First-principles data

formula, space group, functional, result
B₆BrNa₂O₁₀Rb, "Pnma, orthorhombic", r²SCAN, magnitude of the Br quadrupole coupling constant 6.74 MHz; highest ν_NQR(Br) 3.51 MHz
Ba₃H₉Li₂Na, "P3̄m1, trigonal", r²SCAN, magnitude of the Li quadrupole coupling constant 0.0056 MHz; highest ν_NQR(Li) 0.0028 MHz